Crystal; Space group; Case; Theory; Remark; Result
RuIrNiSi6; I4mm; -; WC; -; density of states within about 0.2 eV of the Fermi level 0.413 states/eV per atom
Mn2ZnAl; P4/mmm, no. 123; -; DFT-PBEsol; -; net magnetic moment 1.25 μB per atom
SrPbTi2O6; I-42m; on the lattice of SrCaTi2O6; DFT-PBEsol; without LO-TO splitting; highest zone-center phonon frequency 848 cm⁻¹
Cs2ZrF4Br2; P4/mmm; -; DFT-PBE; -; "density of states at the Fermi level 0.431 states/eV per atom; elastic constant C11 56.51 GPa; elastic constant C12 13.75 GPa; elastic constant C13 2.25 GPa; elastic constant C33 14.38 GPa; elastic constant C44 2.32 GPa"
Sr3HfMn2O9; P4mm, no. 99; ε_biax = -1.5% in the (001) plane; DFT (r2SCAN); -; "lattice constant a 3.890 Å; lattice constant c 11.79 Å; density 6.472 g/cm³; mean distance to the nearest neighbour 2.056 Å; shortest distance from Sr to its first shell of neighbours 2.608 Å; longest distance from Sr to its first shell of neighbours 3.067 Å"
WSSe; P-3m1; -; PBE+D3(BJ); -; energy relative to the P3m1 order 2.187 meV/atom
ZrTiSi2; Pmmm; at 4 GPa; DFT-PBE; -; calculated band gap 0.00 eV
Al4AsN3; Cm, no. 8; -; PET-MAD-S 1.6 (machine-learned potential); -; volume 13.0 Å³ per atom